Formula & Symmetry & Case & Theory & Remark & Result \\
\hline
CdCsInP$_2$ (100) surface & C2/m & 20.5 Å slab & hybrid DFT (HSE06) & - & ⟨d$_{NN}$⟩ 2.776 Å; slab thickness d between the centres of the outermost atoms 18.10 Å; minimum nearest-neighbour distance 2.534 Å \\
orthorhombic WReS$_4$ & Pmmn & two-dimensional structure, 2 layers & r2SCAN+rVV10 & - & ⟨d$_{NN}$⟩ 2.384 Å; vertical height h between the lowest and highest atoms 9.434 Å; average spacing between neighboring layers 6.201 Å \\
AuBa$_6$Pt$_2$ (10$\bar{1}$0) surface & P$\bar{3}$1m & 20.5 Å slab & DFT (r2SCAN) & - & ⟨d$_{NN}$⟩ 3.079 Å; slab thickness d between the centres of the outermost atoms 18.60 Å; minimum nearest-neighbour distance 2.947 Å \\
LuS$_3$Y (110) surface & Cmcm & 10.7 Å slab & hybrid DFT (HSE06) & - & ⟨d$_{NN}$⟩ 2.600 Å; slab thickness d between the centres of the outermost atoms 9.757 Å; minimum nearest-neighbour distance 2.545 Å \\
GaSc$_3$ & - & film, in (10$\bar{1}$0) orientation,, roughly 11 Å in thickness, outermost Sc sites occupied by Ti & DFT (PBEsol) & - & ⟨d$_{NN}$⟩ 2.829 Å; vertical height h between the lowest and highest atoms 8.059 Å; nearest-neighbor distance between a substituted site and the rest of the film 2.714 Å \\
CO$_2$Rb (010) surface & Pbam & 22.6 Å slab & DFT (r2SCAN) & - & ⟨d$_{NN}$⟩ 1.668 Å; slab thickness d between the centres of the outermost atoms 20.92 Å; minimum nearest-neighbour distance 1.222 Å \\
Cu$_5$In (10$\bar{1}$0) surface & P$\bar{6}$2m & 7.9 Å slab & DFT (r2SCAN) & - & ⟨d$_{NN}$⟩ 2.486 Å; slab thickness d between the centres of the outermost atoms 6.368 Å; minimum nearest-neighbour distance 2.406 Å \\
MoPt4 & I4/m & (100) surface, 15.5 Å film & DFT (r2SCAN) & - & ⟨d$_{NN}$⟩ 2.690 Å; slab thickness d between the centres of the outermost atoms 14.68 Å; minimum nearest-neighbour distance 2.632 Å \\
BaGa4 & I4/mmm & (100) surface, 13.6 Å film & DFT (r2SCAN) & - & ⟨d$_{NN}$⟩ 2.799 Å; slab thickness d between the centres of the outermost atoms 11.61 Å; minimum nearest-neighbour distance 2.613 Å \\
In4AlN3P2 & R3m & (11-20) surface, 3.7 Å film & DFT (r2SCAN) & - & ⟨d$_{NN}$⟩ 2.113 Å; slab thickness d between the centres of the outermost atoms 3.121 Å; minimum nearest-neighbour distance 1.788 Å \\
GeMg$_2$PtSr (100) surface & I4mm & 6.6 Å slab & DFT (r2SCAN) & - & ⟨d$_{NN}$⟩ 2.684 Å; slab thickness d between the centres of the outermost atoms 4.816 Å; minimum nearest-neighbour distance 2.419 Å \\
CHf$_2$N (100) surface & P4/nmm & 9.7 Å slab & DFT (r2SCAN) & - & ⟨d$_{NN}$⟩ 2.199 Å; slab thickness d between the centres of the outermost atoms 8.022 Å; minimum nearest-neighbour distance 2.098 Å \\
HfNb2Sb & Cmcm & (001) surface, 7.1 Å film & DFT (r2SCAN) & - & ⟨d$_{NN}$⟩ 2.780 Å; slab thickness d between the centres of the outermost atoms 6.168 Å; minimum nearest-neighbour distance 2.668 Å \\
CdHg$_2$Te$_5$Zn$_2$ (010) surface & R3m & 4.5 Å slab & hybrid DFT (HSE06) & - & ⟨d$_{NN}$⟩ 2.657 Å; slab thickness d between the centres of the outermost atoms 2.932 Å; minimum nearest-neighbour distance 2.582 Å \\
MoV & - & film, in (001) orientation,, approx. thickness: 12 Å, orientation: {100} (parent cubic basis), substitution: Re for outermost Mo & DFT (PBEsol) & - & ⟨d$_{NN}$⟩ 2.556 Å; vertical height h between the lowest and highest atoms 10.13 Å; nearest-neighbor distance between a substituted site and the rest of the film 2.493 Å \\
elpasolite-type AlCs$_2$F$_6$Na (110) surface & - & 9.1 Å slab & hybrid DFT (HSE06) & - & ⟨d$_{NN}$⟩ 2.090 Å; slab thickness d between the centres of the outermost atoms 8.483 Å; minimum nearest-neighbour distance 1.762 Å \\
CoFe$_2$Pt (100) surface & I$\bar{4}$m2 & 5.4 Å slab & DFT (PBEsol) & - & ⟨d$_{NN}$⟩ 2.498 Å; slab thickness d between the centres of the outermost atoms 3.643 Å; minimum nearest-neighbour distance 2.474 Å \\
LaSi & - & (001) film, about 12 Å thick, with Sr for the outermost La & DFT (PBEsol) & - & ⟨d$_{NN}$⟩ 2.748 Å; vertical height h between the lowest and highest atoms 10.86 Å; nearest-neighbor distance between a substituted site and the rest of the film 3.062 Å \\
OTi$_2$Zn (110) surface & Cmcm & 8.7 Å slab & DFT (r2SCAN) & - & ⟨d$_{NN}$⟩ 2.135 Å; slab thickness d between the centres of the outermost atoms 7.596 Å; minimum nearest-neighbour distance 1.984 Å \\
Co$_6$ScTi$_5$ (001) surface & Immm & 18.9 Å slab & DFT (r2SCAN) & doubtful & ⟨d$_{NN}$⟩ 2.539 Å; slab thickness d between the centres of the outermost atoms 17.13 Å; minimum nearest-neighbour distance 2.433 Å \\
GeTe$_3$Ti & R$\bar{3}$ & 2D sheet, 1 monolayer & rVV10 & - & ⟨d$_{NN}$⟩ 2.659 Å; vertical height h between the lowest and highest atoms 3.667 Å; a-axis length 6.972 Å \\
Ru (elemental ruthenium) & - & (10$\bar{1}$1)-oriented surface, 8.2 Å slab & DFT (r2SCAN) & - & ⟨d$_{NN}$⟩ 2.556 Å; slab thickness d between the centres of the outermost atoms 6.282 Å; minimum nearest-neighbour distance 2.512 Å \\
FePt2 & I4/mmm & (101) surface, 13.2 Å film & DFT (PBEsol) & - & ⟨d$_{NN}$⟩ 2.581 Å; slab thickness d between the centres of the outermost atoms 12.15 Å; minimum nearest-neighbour distance 2.542 Å \\
AsPd$_3$Se (001) surface & C2/m & 12.8 Å slab & DFT (PBEsol) & - & ⟨d$_{NN}$⟩ 2.452 Å; slab thickness d between the centres of the outermost atoms 10.37 Å; minimum nearest-neighbour distance 2.402 Å \\
AlCr$_4$Te$_8$ (001) surface & F$\bar{4}$3m & 5.5 Å slab & DFT (r2SCAN) & - & ⟨d$_{NN}$⟩ 2.640 Å; slab thickness d between the centres of the outermost atoms 3.094 Å; minimum nearest-neighbour distance 2.618 Å \\
Cs2PbF6 & P-3m1 & (11-20) surface, 12.8 Å film & hybrid DFT (HSE06) & - & ⟨d$_{NN}$⟩ 2.276 Å; slab thickness d between the centres of the outermost atoms 12.28 Å; minimum nearest-neighbour distance 2.030 Å \\
F$_4$O$_2$OsRb$_2$ & C2/m & - & hybrid DFT (HSE06) & doubtful: two programs disagree under PBEsol & ⟨d$_{NN}$⟩ 2.129 Å; a-axis length 10.23 Å; lattice parameter b 6.187 Å; unit-cell parameter c 4.896 Å; average distance between Rb and its 12 nearest neighbours 3.085 Å \\
KZrTe2 & - & (11-20) film, about 8 Å thick (on the ordered crystal's own axes), with Cs for the outermost K & DFT (PBEsol) & - & ⟨d$_{NN}$⟩ 2.978 Å; vertical height h between the lowest and highest atoms 7.695 Å; nearest-neighbor distance between a substituted site and the rest of the film 3.740 Å \\
Y2IrGe & P21/m & (100) surface, 10.7 Å film & DFT (r2SCAN) & - & ⟨d$_{NN}$⟩ 2.745 Å; slab thickness d between the centres of the outermost atoms 9.185 Å; minimum nearest-neighbour distance 2.506 Å \\
IrSnU (10$\bar{1}$0) surface & P$\bar{6}$2m & 18.9 Å slab & DFT (PBEsol) & - & ⟨d$_{NN}$⟩ 2.771 Å; slab thickness d between the centres of the outermost atoms 17.24 Å; minimum nearest-neighbour distance 2.671 Å \\
N$_5$NbY$_4$ (110) surface & I4 & 5.3 Å slab & DFT (r2SCAN) & - & ⟨d$_{NN}$⟩ 2.170 Å; slab thickness d between the centres of the outermost atoms 4.049 Å; minimum nearest-neighbour distance 2.026 Å \\
CrIr2Zn & P4/mmm & (110) surface, 3.8 Å film & DFT (PBEsol) & - & ⟨d$_{NN}$⟩ 2.452 Å; slab thickness d between the centres of the outermost atoms 2.165 Å; minimum nearest-neighbour distance 2.379 Å \\